Computed values

NaBiS2 (Pm) by PBEsol -> mean distance between the bismuth site and the 3 closest atoms 2.727 Å